Calculated properties

crystal & space group & system & theory & result \\
\hline
niobium(IV) telluride & - & isolated sheet & DFT-PBE & average nearest-neighbour interatomic distance 2.817 Å; separation of the outermost nuclei along the surface normal 3.687 Å; a-axis length 3.690 Å; average Te-site bond length (3 nearest neighbors) 2.817 Å \\
monoclinic PdPtSe$_4$ & P2/m, #10 & using the PtPdTe$_4$ cell parameters & rev-vdW-DF2 & average nearest-neighbour interatomic distance 2.596 Å; average Se-site bond length (3 nearest neighbors) 2.630 Å \\